First-principles data

compound & space group & case & method & remark & result \\
\hline
ZrN & Fm-3m & Re migration by the interstitial mechanism & RPBE on r2SCAN geometries & not checked against measurements & activation energy for migration in three dimensions 1.15 eV; solution energy at the highest saddle point, relative to bulk Re 10.83 eV \\
diffusion of the interstitial H along the (10-12) twin boundary in WC-type TaN & - & - & RPBE & not checked against measurements & activation energy for migration along [1-210] 0.57 eV; activation energy for migration along [10-1-1] 2.29 eV; excess migration barrier over bulk for the easiest direction -1.33 eV; migration barrier in the easiest direction minus the bulk's, plus the segregation energy -2.54 eV \\
dinickel silicide (Ni2Si) & No. 62 & vanadium diffusing by the vacancy mechanism, Ni-substitutional, in a pair with V_Ni, axes chosen so that c > a > b & DFT (r2SCAN) & not checked against measurements; activation energies built on it missed their lab check & E_m along [010] 1.78 eV; upper bound on the 3D migration barrier 1.97 eV; highest saddle-point energy for solute jumps, relative to the most stable solute–vacancy pair 1.38 eV \\
cubic zinc sulphide & - & migration of the In_Zn–V_Zn pair, path: the lowest for long-range travel, charge -1 & hybrid DFT (HSE06) & not checked against measurements & migration barrier 1.40 eV \\
AlTi2N & No. 194 & In diffusing by the vacancy mechanism, occupying the Al lattice site, associated with a missing Al atom & PBEsol on r2SCAN geometries & not checked against measurements; activation energies built on it missed their lab check & activation energy for migration within the (001) plane 0.75 eV; highest saddle-point energy for solute jumps, relative to the most stable solute–vacancy pair 0.66 eV \\
Re & P63/mmc & Cd migration by the vacancy mechanism, on Re's site, paired with a vacancy of Re & RPBE on r2SCAN geometries & not checked against measurements & activation energy for migration within the (001) plane 1.73 eV; upper bound on the 3D migration barrier 1.87 eV; highest saddle-point energy for solute jumps, relative to the most stable solute–vacancy pair 1.03 eV; solute–vacancy binding energy (positive = attractive) 0.38 eV \\
zinc-blende GaP & F-43m & Y migration by the vacancy mechanism, path: the lowest for long-range travel, on Ga's site, paired with a vacancy of Ga, charge -3 & hybrid DFT (HSE06) & not checked against measurements & migration barrier 2.53 eV; activation volume for migration (positive when the barrier increases with pressure) 0.5 Å³; strain derivative of the migration barrier for biaxial strain in the (001) plane (tensile positive), minimum over orientations -60 meV/%; strain derivative of the migration barrier for biaxial strain in the (001) plane (tensile positive), maximum over orientations 79 meV/%; (∂E_m/∂ε)_min over orientations, uniaxial stress along [110], tension positive -39 meV/%; largest (most positive) strain coefficient of the migration energy among orientations, under uniaxial tension along [110] 89 meV/% \\
CuAu-type GaInAs2 & - & migration of the vanadium interstitial, an ordered alloy, path: the lowest for long-range travel within one plane, charge +2 & DFT-PBEsol & an unconfirmed saddle; not checked against measurements & migration barrier 0.79 eV; activation volume for migration (positive when the barrier increases with pressure) 13.1 Å³; strain derivative of the migration barrier for biaxial strain in the (001) plane (tensile positive) -47 meV/%; lowest slope of migration energy versus tensile strain among orientations, uniaxial stress along [100] (tetragonal axes) -40 meV/%; maximum strain derivative of the migration barrier over orientations, for tensile strain under uniaxial stress along [100] of the tetragonal cell -3 meV/% \\
AlMo3 & No. 223 & Re diffusing by the vacancy mechanism, occupying the Mo lattice site, associated with a missing Mo atom & RPBE on r2SCAN geometries & not checked against measurements; an upper bound; activation energies built on it missed their lab check & E_m along [100] 3.29 eV; upper bound on the 3D migration barrier 3.57 eV; highest saddle-point energy for solute jumps, relative to the most stable solute–vacancy pair 2.13 eV \\
iridium monosilicide (IrSi) & No. 62 & migration of the Ti interstitial, cell setting with b < a < c & RPBE on r2SCAN geometries & not checked against measurements & E_m along [010] 1.26 eV; activation energy for migration within the (100) plane 1.26 eV; activation energy for migration in three dimensions 1.72 eV; solution energy at the highest saddle point, relative to bulk Ti 2.18 eV; ΔE (true interstitial − most stable form, on a host atom's site) 0.45 eV; diffusion barrier between interstitial sites, excluding paths that rest on a host atom's site 0.81 eV \\
diffusion of the interstitial H along the coincidence interface of NiAl(110) with Si-terminated 3C-SiC(111) & - & 10:14 coincidence cell, rotation angle 10.9°, SiC strained by 1.4% and -0.6% & DFT (r2SCAN) & this method missed its lab check; an idealized interface & activation energy for migration along [001] 0.67 eV; activation energy for migration along [1-10] 0.73 eV; excess migration barrier over bulk for the easiest direction 0.12 eV; migration barrier in the easiest direction minus the bulk's, plus the segregation energy -0.52 eV \\
iridium oxide (IrO2) & No. 136 & Pt diffusing by the vacancy mechanism, occupying the Ir lattice site, associated with a missing Ir atom & optB86b-vdW on r2SCAN geometries & not checked against measurements; a structure wasn't relaxed in its final electronic state; activation energies built on it missed their lab check & activation energy for migration in three dimensions 4.53 eV; highest saddle-point energy for solute jumps, relative to the most stable solute–vacancy pair 3.61 eV \\